Computed values

## bare W(110), reaction MoCl5 → MoCl4* + Cl* at a full inhibitor layer of acetylacetone (enol) (bound by Hacac → C5H7O2* + ½ H2; 2.7 per nm²), less one molecule per cell,, 1.48 nm² cell, gas at 10 Pa
transition-state theory on rev-vdW-DF2//r²SCAN+rVV10 results
remark: not checked against measurements; from a constrained structure, not a true saddle; its electronic state is in doubt; other bonds change too; with estimated vibrations
Arrhenius activation energy at 400 °C, relative to the adsorbed state: 0.38 eV
decadic logarithm of the rate coefficient in s⁻¹ for reaction out of the adsorbed state at 400 °C: 10.4
base-10 logarithm of the reverse rate coefficient in s⁻¹ at 400 °C: 10.5
log10 of the forward rate per site in s⁻¹ at 400 °C, ignoring the reverse reaction: 4.1

## hydroxylated monoclinic ZrO2(-111) with 4.5 bridging OH nm⁻², reaction Ru(tmm)(CO)3 → Ru(tmm)(CO)2* + CO (Ru(tmm)(CO)3 = tricarbonyl(trimethylenemethane)ruthenium) at a full inhibitor layer of butanal (bound by butanal + H* → C4H9O*; 3.0 per nm²), less one molecule per cell,, 1.33 nm² cell, gas at 10 Pa
transition-state theory on r²SCAN+rVV10 results
remark: not checked against measurements; with estimated vibrations
Arrhenius activation energy at 250 °C, relative to the adsorbed state: 1.90 eV
log₁₀ of the Arrhenius prefactor for the surface reaction starting from the adsorbed state, in s⁻¹, at 250 °C: 13.1
decadic logarithm of the rate coefficient in s⁻¹ for reaction out of the adsorbed state at 250 °C: -5.2
base-10 logarithm of the reverse rate coefficient in s⁻¹ at 250 °C: 10.8
lg of the reactive collision probability at the surface at 250 °C: -14.6

## bare Cu(111), I atom (bonded to Zr, and to 3 Cu of the surface; one of 2 alike) of intact adsorbed ZrI4, coverage 1.14 per nm²
r²SCAN ΔSCF on r²SCAN+rVV10 geometries results
remark: its lab check passed, but had no case like this
EB(I 3d5/2) (EF = 0, calibrated to one experimental line): 619.81 eV

## pyridine adsorbed on hydroxylated anatase TiO2(001), with 4.7 terminal OH per nm², coverage 0.78 per nm², intact
rev-vdW-DF2//r²SCAN+rVV10 results
remark: not checked against measurements; the real surface's reconstruction is left out
energy of adsorption, negative when adsorption is favorable: -0.86 eV